Formula & Symmetry & System & Theory & Result \\
\hline
Zn2SnO4 (zinc orthostannate) & P4122 & Al-on-Sn substitution (AlSn), defect formation energy minimized over growth conditions & r2SCAN with HSE06 band edges & formation energy with Fermi level at valence band top (charge 0) 1.81 eV \\
geikielite (magnesium titanate) & R-3 & Nb-on-Ti substitution (NbTi), defect formation energy minimized over growth conditions & r2SCAN with HSE06 band edges & formation energy with Fermi level at valence band top (charge +1) -3.86 eV; formation energy with Fermi level at valence band top (charge 0) 0.66 eV; formation energy with Fermi level at valence band top (charge -1) 5.61 eV \\
Be5Te3Se2 & I-4m2 & interstitial Te, in the growth that favours it most & r2SCAN with HSE06 band edges & formation energy with Fermi level at valence band top (charge 0) 3.47 eV; formation energy with Fermi level at valence band top (charge -2) 8.11 eV \\
Zn3BeSe4 & P-43m & Zn interstitial (Zn(i)), defect formation energy minimized over growth conditions & r2SCAN with HSE06 band edges & formation energy with Fermi level at valence band top (charge +2) -0.87 eV; formation energy with Fermi level at valence band top (charge +1) 1.44 eV; formation energy with Fermi level at valence band top (charge 0) 3.35 eV \\